{"formula": "orthorhombic Ba3CaTe4", "sg": "Cmmm, No. 65", "case": "under biaxial strain of +2% in the (001) plane, other dimensions fixed", "xc": "optB88-vdW", "calculated smallest valence-to-conduction band gap at the same k-point [eV]": 2.056}
{"formula": "orthorhombic MgCaO2", "sg": "Pmmn, No. 59", "xc": "r2SCAN", "calculated smallest valence-to-conduction band gap at the same k-point [eV]": 5.035}
{"formula": "As2Se3", "sg": "C2/m", "experiment": "As2Se3 (phase not stated): smallest direct gap = 2.0 eV (single crystal, 300 K, optical absorption)", "xc": "HSE06+D3(BJ)", "calculated smallest valence-to-conduction band gap at the same k-point [eV]": 1.036}
{"formula": "GaAl2B2P5", "sg": "Imm2", "xc": "HSE06", "calculated smallest valence-to-conduction band gap at the same k-point [eV]": 1.196}
{"formula": "rhombohedral ZnCd3STe3", "sg": "R3m, No. 160", "xc": "B3LYP", "calculated smallest valence-to-conduction band gap at the same k-point [eV]": 1.432}
{"formula": "MgCu2In2S5", "sg": "Cm", "case": "+4.5% biaxial strain in the (010) plane, other dimensions held", "xc": "HSE06", "remark": "doubtful: this method may have relaxed the cell to another structure than the given one", "calculated smallest valence-to-conduction band gap at the same k-point [eV]": 1.193, "strain energy [meV per atom]": 34.43, "mean in-plane normal stress in the tension-positive convention [GPa]": 3.951}
{"formula": "MgGe2S2Se", "sg": "I4/mmm", "xc": "PBEsol", "calculated smallest valence-to-conduction band gap at the same k-point [eV]": 0.416}
{"formula": "MgGa2SiN4", "sg": "I-42m", "case": "-3% biaxial strain in the (001) plane", "xc": "r²SCAN0", "calculated smallest valence-to-conduction band gap at the same k-point [eV]": 5.600}
{"formula": "tetragonal Ag2AlBS4", "sg": "I-4, No. 82", "case": "(001) in-plane biaxial strain of +0.75%", "xc": "PBEsol0", "calculated smallest valence-to-conduction band gap at the same k-point [eV]": 3.963}
{"formula": "rocksalt tin telluride", "case": "under uniaxial strain of -1.5% in the [001] direction", "experiment": "unstrained SnTe (Fm-3m): band gap = 0.3 eV (0 K)", "xc": "r2SCAN", "remark": "doubtful: the gap is so narrow that the bands may be crossed or inverted", "calculated smallest valence-to-conduction band gap at the same k-point [eV]": 0.031}
{"formula": "orthorhombic InAl2P3", "sg": "Imm2, No. 44", "case": "P = 3 GPa", "xc": "HLE17", "calculated smallest valence-to-conduction band gap at the same k-point [eV]": 2.565}
{"formula": "orthorhombic RuGa2", "sg": "Fddd, No. 70", "xc": "HSE03", "calculated smallest valence-to-conduction band gap at the same k-point [eV]": 1.353}
{"formula": "monoclinic Bi6S2Se2Te5", "sg": "C2/m, No. 12", "xc": "HISS", "calculated smallest valence-to-conduction band gap at the same k-point [eV]": 1.153}
{"formula": "rhombohedral AcRhH6", "sg": "R-3m, No. 166", "case": "under biaxial strain of -3% in the (0001) plane, other dimensions fixed", "xc": "r²SCAN+D3(BJ)-ATM+SOC", "calculated smallest valence-to-conduction band gap at the same k-point [eV]": 2.568}
{"formula": "YZnSbS", "sg": "R-3m", "xc": "r²SCAN+D3(BJ)", "calculated smallest valence-to-conduction band gap at the same k-point [eV]": 0.441}
{"formula": "Li2LaGaO4", "sg": "I-42m", "case": "on the lattice of Li2LaAlO4", "xc": "HSE06", "calculated smallest valence-to-conduction band gap at the same k-point [eV]": 6.239}
{"formula": "wurtzite beryllium sulfide", "sg": "P6_3mc, No. 186", "case": "(11-20) in-plane biaxial strain of -1.5%", "xc": "GLLB-SC", "calculated smallest valence-to-conduction band gap at the same k-point [eV]": 6.944}
{"formula": "SnZrCl6", "sg": "R-3", "case": "on the lattice of SnZrBr6", "xc": "r2SCAN", "calculated smallest valence-to-conduction band gap at the same k-point [eV]": 2.851}
{"formula": "tetragonal Ca5Se4Te", "sg": "I4/m, No. 87", "xc": "HSE06", "calculated smallest valence-to-conduction band gap at the same k-point [eV]": 3.340}
{"formula": "AgZn2BO4", "sg": "I-42m", "xc": "rVV10", "calculated smallest valence-to-conduction band gap at the same k-point [eV]": 1.313}
{"formula": "tetragonal Zn8SeTe7", "sg": "P-42m, No. 111", "xc": "evGW0@r²SCAN", "calculated smallest valence-to-conduction band gap at the same k-point [eV]": 2.553}
{"formula": "rhombohedral Lu2YAlO6", "sg": "R-3, No. 148", "xc": "mTASK", "calculated smallest valence-to-conduction band gap at the same k-point [eV]": 6.816}
{"formula": "wurtzite gallium arsenide", "sg": "P6_3mc, No. 186", "case": "strained +4.5% in shear between [0001] and [11-20]", "experiment": "unstrained GaAs (cubic, F-43m): band gap = 1.4 eV (298 K)", "xc": "HSE06", "calculated smallest valence-to-conduction band gap at the same k-point [eV]": 1.181, "strain energy [meV per atom]": 5.577, "shearing stress [GPa]": 1.727}
{"formula": "GaPbIO6", "sg": "P312", "xc": "evGW0@r²SCAN", "calculated smallest valence-to-conduction band gap at the same k-point [eV]": 4.707}